Computed values

hydroxylated monoclinic HfO2(-111), with 2.3 terminal OH and 2.3 bridging OH per nm², S atom (bonded to 2 O, and to O of the surface) of intact adsorbed SO2, coverage 0.76 per nm² by HSE06 ΔSCF on r2SCAN+rVV10 geometries (remark: its lab check passed, but had no case like this; less sure, as electrons probably drifted into a level that the hole pulls down) => core-level S 2p3/2 binding energy (from the vacuum level of the adsorbate-free surface, calibrated to one measured line) 172.74 eV
gaseous BF3(NH3), name: amminetrifluoroboron by binary-encounter-Bethe (BEB) theory on G0W0 levels//ωB97X-D3(BJ) (remark: not checked against measurements) => total electron-impact ionization cross section at 200 eV 7.22 Å², total electron-impact ionization cross section at 500 eV 4.70 Å², total electron-impact ionization cross section at 1000 eV 2.97 Å²
zinc-blende InP, As substituting for In (AsIn), net magnetization 1 μB (q = +1), 0 μB (q = 0) by r2SCAN (remark: such values missed their lab check) => emission width at 0 K (electron capture at charge +1) 0.15 eV, emission width at 0 K (hole capture at charge 0) 0.15 eV
substitutional Sn replacing one Si atom at a depth of 5.1 Å beneath the Si-terminated C49-TiSi2(021) surface, axes labelled so that a < c < b by BEEF-vdW on rescaled rev-vdW-DF2 geometries (remark: the same calculation in rev-vdW-DF2 missed its lab check on pure metals; the real surface would probably be partly covered by its own adatoms) => substitution energy (Sn taken from solid α-Sn, Si returned to solid Si) 1.44 eV
amorphous oxide with a metal composition of In:Ga:Zn = 10:1:1, O atom (bonded to 3 In and 1 Zn; 3.13 Å from the defect) at an O vacancy with one H 3.6 Å away (charge -1; as H on metal; the missing O was bonded to 3 In and 1 Zn; the metals nearest to the vacant site are In at 1.7 Å, In at 2.0 Å, In at 2.3 Å, In at 3.5 Å and In at 3.9 Å) by HSE06 on r2SCAN geometries (remark: such values missed their lab check; a learned potential made the glass; it may ionize in a larger cell; metals trap two of the electrons, and in HSE06 such forms are almost never as stable as charge +1; the sign means little, as η is near 1) => quadrupole coupling C_Q of ¹⁷O 2.53 MHz
gaseous Sb(NHMe)3, name: tris(methylamido)antimony by binary-encounter-Bethe (BEB) theory on G0W0 levels//ωB97X-D3(BJ) (remark: not checked against measurements) => electron-impact ionization rate coefficient (Maxwellian electrons, kT = 2 eV) 9.7e-16 m³/s, electron-impact ionization rate coefficient (Maxwellian electrons, kT = 3 eV) 6.4e-15 m³/s, electron-impact ionization rate coefficient (Maxwellian electrons, kT = 5 eV) 3.6e-14 m³/s, electron-impact ionization rate coefficient (Maxwellian electrons, kT = 10 eV) 1.7e-13 m³/s
gaseous dmae, name: 2-dimethylaminoethoxyl radical by binary-encounter-Bethe (BEB) theory on G0W0 levels//ωB97X-D3(BJ) (remark: not checked against measurements) => electron energy at the peak of the ionization cross section 78 eV
theta-Al2O3, Hf–vacancy complex (HfAl–VO), charge 0, spin 1/2, on the Al site with 6 O at a mean 1.93 Å and the O site with 3 Al at a mean 1.79 Å, about Cs symmetry, nucleus: O with 3 Al at 1.74 to 1.87 Å, 3.34 Å from the atom with the most spin, mean of 2 alike by r2SCAN on HSE06 geometries => quadrupole coupling eQVzz/h of ¹⁷O 3.83 MHz, net spin on the atom (in its Voronoi cell) 0.035 electrons
bare AlN(10-10), surface Al atom (bonded to 3 N, and to Cl of the adsorbate; level with the adsorbate-free surface's top heavy atom; Al-N 1.84 to 1.95 Å, Al-adsorbate Cl 2.20 Å; one of 2 alike) beside intact adsorbed TaCl5, coverage 1.08 per nm² by r2SCAN on r2SCAN+rVV10 geometries (remark: partly dissociated, with a bond stretched by over 18%; at best metastable, as a reacted form is lower) => Bader charge of Al (ground state) 2.40 e, Bader charge of Al (with the core hole, counting its charge) 2.63 e
the reaction SiH2Cl2* → SiH2Cl* + Cl* on Si-terminated tetragonal WSi2(112) precovered with 14.5 Si per nm², 1.24 nm² cell by optB88-vdW//rev-vdW-DF2 (remark: the same calculation in rev-vdW-DF2 missed its lab check on clean surfaces' barriers; the surface itself rearranges; the layer rearranges into a lower form than its reference; an adsorbed state may be short-lived; the search may have missed a lower arrangement of the layer) => activation barrier from the adsorbed reactant 0.57 eV
5L MoS2 (AbA/BcB/AbA/BcB/AbA), registry given bottom first, anions in caps by optB86b-vdW (remark: not checked against measurements; this method probably binds layers somewhat too strongly) => interlayer binding energy (per interface) 25.23 meV/Å²
TiSi [Pnma, orthorhombic], Ga diffusion via vacancies, on the Si site, paired with a V_Si, axes b < c < a by r2SCAN => Bader charge of Ga (at the transition state) -1.06 e, magnetic moment of Ga (at the transition state) 0.01 μB, relaxation volume (at the transition state) 7.9 Å³, shortest Ga-Si distance (at the transition state) 2.42 Å, shortest Ga-Ti distance (at the transition state) 2.58 Å
the aqueous cleavage of the Si-H bond of SiH(GeH3)2-H (a cluster model of SiGe) by F⁻ with NH4⁺, 3 further explicit waters, etchant at 1 mol/L, its parts already together, associative path by LC-ωPBE-D3(BJ)/SMD//B3LYP-D4 (remark: this method missed its lab check; the change with temperature is unreliable) => log10 of the Eyring rate per bond in s⁻¹ (80 °C, 1 mol/L of preassociated etchant) -3.7
gas-phase formation of SiHF3 and HCl from SiHClF2 and HF by protonolysis by ωB97X-D3(BJ) => activation entropy at 298 K and 1 bar (from separated reactants, singlet path) -141.5 J/(mol K), zero-point contribution to the activation enthalpy (from separated reactants, singlet path) 1.7 kJ/mol
Ir [Fm-3m, cubic], Mn_Ir + C_i defect complex, 108-site cell, d_pair = 3.37 Å, 3 host neighbors in common, CN(C–Ir) = 6 by r2SCAN => shortest C-Ir distance 2.03 Å
monoclinic ZrO2 [P21/c, monoclinic], Fe substituting for Zr (FeZr), net magnetization 5 μB (q = +1), 4 μB (q = 0) by HSE06 (remark: the spin is unsure; such energies were too low in their lab check) => vertical emission energy if radiative (electron capture at charge +1) 3.23 eV
F/GaAs(110) with 17.7 F atoms nm⁻² adsorbed on the originally clean surface, 1.35 nm² supercell by RPBE//r2SCAN+rVV10 (remark: a rebuilt layer, which a real surface needn't reach; r2SCAN+rVV10 missed its lab check on level shifts) => shift of the vacuum level from the unmodified surface (against the potential deep in the slab) 1.37 eV
monoclinic P21/c HfO2 co-doped with Mg (3.12%) and Mo (3.12%) on the cation sublattice, fully relaxed, single Hf30MgMoO64 SQS by r2SCAN (remark: not checked against measurements) => calculated band gap (counting any defect levels) 1.9 eV
monolayer WSe2, one impact of a neutral 15 eV Ar atom, incident along the normal, aimed at a point 0.1 Å from the highest W atom, on a line that passes 1.84 Å from Se at the top and 1.87 Å from Se at the top, slab at 0 K, at the moment of the greatest force on the projectile by PBEsol on r2SCAN geometries (remark: not checked against measurements; one trajectory, not a mean) => potential energy (relative to the slab at rest and the projectile far away) 10.23 eV
Ga7AlAs8 [F-43m], Si on Ga's site, an ordered alloy, on the 4a site with 4 As neighbours at a mean 2.46 Å by r2SCAN with HSE06 band edges + a hydrogenic model with r2SCAN's band mass (remark: spin-orbit coupling matters here, and is left out; this method missed its lab check) => transition level above valence band (+1/0) 1.48 eV, transition level below conduction band (+1/0) 0.01 eV
amorphous oxide with a metal composition of In:Ga:Zn = 5:1:3, O atom (bonded to 4 In and 1 Zn; 2.76 Å from the defect) at an O vacancy holding one H (charge +1; as H on metal; the missing O was bonded to 2 In and 2 Zn; nearest metals Zn at 1.8 Å, In at 2.2 Å, In at 2.2 Å, Zn at 2.9 Å and Zn at 3.5 Å) by r2SCAN (remark: such values missed their lab check; a learned potential made the glass) => quadrupole coupling C_Q of ¹⁷O 3.86 MHz, field-gradient asymmetry η 0.24
a single Ti adatom on monolayer WS2 under 3% of biaxial tension by transition-state theory on rev-vdW-DF2 with r2SCAN+rVV10's prefactor (remark: the same calculation in r2SCAN+rVV10 missed its lab check on barriers; a closer site of lower spin may have been missed) => rate per path of hopping in the easiest direction (25 °C) 4200 s⁻¹, rate per path of hopping in the easiest direction (100 °C) 290000 s⁻¹, rate per path of hopping in the easiest direction (250 °C) 3.5e+07 s⁻¹, rate per path of hopping in the easiest direction (400 °C) 5.1e+08 s⁻¹
WF6 on the fully C–H terminated 4H-SiC(000-1) surface, non-dissociative adsorption, θ = 1.02 nm⁻² by HSE06-D3//r2SCAN+rVV10 (remark: not checked against measurements; the program warned about an electronic state; the gap nearly closes, so it's sensitive to the cell and method) => adsorption energy (negative if bound) -0.37 eV
gaseous GaHMe, name: hydrido(methyl)gallium by G0W0@ωB97X-D3(BJ)//ωB97X-D3(BJ) (remark: not checked against measurements) => binding energy of occupied level 1 (counted from the highest, with levels of like energy grouped) 7.5 eV, binding energy of occupied level 2 (counted from the highest, with levels of like energy grouped) 10.2 eV, binding energy of occupied level 3 (counted from the highest, with levels of like energy grouped) 10.8 eV, binding energy of occupied level 4 (counted from the highest, with levels of like energy grouped) 13.8 eV, binding energy of occupied level 5 (counted from the highest, with levels of like energy grouped) 14.1 eV, binding energy of occupied level 6 (counted from the highest, with levels of like energy grouped) 14.2 eV